wurtzite GaN doped with 33.3% La on the cation sites, (0001) thin film under +3% biaxial strain, one quasirandom Ga32La16N48 supercell by r2SCAN+rVV10 -> mean Bader charge of Ga 1.57 e, mean Bader charge of La 1.84 e, mean Bader charge of N -1.66 e